## GaAs (F-43m), Au_Ga at the As core of the perfect 60° dislocation, Burgers vector 1/2⟨110⟩, line along ⟨110⟩, glide plane (111), core structure: glide set, with a 5/7 ring and a single period, one defect per 16.0 Å of line
HSE06 on r2SCAN geometries results
remark: not checked against measurements
lowest-formation-energy charge state in the dislocation core, E_F at midgap: 0.00 e
most stable charge state in the bulk with the Fermi level at mid-gap: -1 e
(+2/0) transition level above the bulk valence band maximum for the defect at the dislocation core: 0.42 eV
(0/-2) transition level above the bulk valence band maximum for the defect at the dislocation core: 0.93 eV
charge transition level ε(+1/0) in the bulk, relative to the VBM: 0.02 eV
charge transition level ε(0/-1) in the bulk, relative to the VBM: 0.36 eV

## amorphous oxide of In and Zn in the atomic ratio 1:3, In atom (with a share of the trapped electrons; neighbours O at 2.19, 2.24, 2.24 and 2.34 Å; nearest metal Zn at 2.78 Å; 2.46 Å from the defect) at interstitial H (charge -1; as a hydroxyl; nearest metals In at 2.5 Å, Zn at 2.5 Å, Zn at 2.6 Å, Zn at 2.6 Å and Zn at 2.7 Å)
HSE06 on r2SCAN geometries results
remark: such values missed their lab check, which had only other elements; a learned potential made the glass; it may ionize in a larger cell; metals trap two of the electrons, and in HSE06 such forms are almost never as stable as charge +1; includes a lasting rearrangement of the glass
quadrupole coupling constant C_Q of ¹¹⁵In: -194 MHz
EFG asymmetry parameter η: 0.74

## single He atom inserted into amorphous W2N, in one cell, at the most stable site, with nearby atoms N 2.20, W 2.22, N 2.23, N 2.24, W 2.40, N 2.46, N 2.50, W 2.77 Å away, without zero-point energy
PBEsol on rescaled r2SCAN geometries results
remark: not checked against measurements; a learned potential made the glass
dissolution energy at the most stable site per atom, from He gas: 1.17 eV

## GaN, B-Li pair (BGa–LiGa), charge state -1, total spin 1/2, approximate point group C1
DD-PBE0 on HSE06 geometries results
N↑ − N↓ summed over all B atoms: -0.01 electrons
N↑ − N↓ summed over all Ga atoms: 0.00 electrons
N↑ − N↓ summed over all Li atoms: 0.02 electrons
N↑ − N↓ summed over all N atoms: 1.00 electrons

## loss of one H atom from adsorbed SiH2(CH3)2 to the Pt(111) surface, leaving SiH(CH3)2* and H*
optB88-vdW//rev-vdW-DF2 results
remark: the same calculation in rev-vdW-DF2 missed its lab check; it probably has a faster way to split; no saddle was found on the path; a reactant or product has no intact minimum
top of the proposed energy profile, with the gas-phase reactant as the zero of energy: -0.48 eV

## vitreous AlN, reaction Al-N + CH3OH → Al-OCH3 + H-N of one molecule with one Al-N bond, isolated glass, no molecule, typical Al–N bond 1.92 Å, attacked Al with 4 N, leaving N bonded to 4 Al, angles to the bond 102°, 106° and 124°
r2SCAN+rVV10 results
remark: a learned potential made the glass
Bader charge on Al at the site of attack: 2.40 e
net Bader charge on the departing N: -2.39 e

## N diffusion from a deeper to a shallower site at Co/Si-terminated CoSi(100), weakest-bound of 4 N adatoms per supercell (5.1 atoms/nm²), from its preferred site 2.15 to 4.3 Å below the surface to its preferred subsurface site in the top 2.15 Å, others still adsorbed
RPBE on rescaled rev-vdW-DF2 geometries results
remark: not checked against measurements; the saddle leads to a state with another adatom moved; not the effective barrier, as the route passes a lower minimum that would trap the atom
E_TS − E_IS without zero-point energy: 0.87 eV

## reaction [Ce(H3SiO4)(H2O)7]³⁺ ⇌ [Ce(H3SiO4)(OH)(H2O)6]²⁺ + H⁺ in aqueous solution, ligand, in any protonation state: silicate
r2SCAN-D4/SMD//B3LYP-D4 with no outer waters and a literature proton hydration energy results
remark: the same calculation in ωB97M-V/SMD missed its lab check; the method's mean absolute error on like measurements is 4.0 log units
acid ionization constant (pK_a) at 25 °C: -2.9

## a-In-Ga-Zn-O (In:Ga:Zn = 1:2:1) containing an O_i defect, at a site where it rests at charge 0 as a peroxide ion, with O bonded to Ga at 1.93 Å, Zn at 1.99 Å, and O bonded to Ga at 1.84 Å
DFT (r2SCAN) results
remark: a learned potential made the glass; not checked against measurements, and a related check on crystals missed; the RPA puts such levels lower in energy; one site in one model
transition level (0/2-) below E_c: 1.02 eV

## W (Pm-3n), Rh migration by the interstitial mechanism
RPBE on r2SCAN geometries results
remark: not checked against measurements
dissolution energy of Rh at the rate-limiting saddle point (reference: bulk rhodium): 6.77 eV

## interstitial oxygen near the HfSiO4/Si(001) heterointerface, 0.5 Å deep on the Si side of interface 2, lower Si(001)/HfSiO4, 3 Si bonds at q = +2, 2 Si bonds at q = -2
DFT (r2SCAN) results
remark: one site in one model; not converged with the cell's size; its depth differs with its charge; the same calculation in HSE06 missed its lab check
effective correlation energy U_eff at charge state +1: -2.55 eV

## single Zn atom on unsupported 1H-phase WSe2 monolayer with one substitutional O at an upper-face Se site, landing site when arriving from above
r2SCAN+rVV10 results
Bader charge on the Zn atom: 0.15 e
Zn magnetic moment (Hirshfeld): 0.00 μ_B
total spin moment of the cell: 0.0 μ_B
nearest-neighbor Zn–O distance: 2.42 Å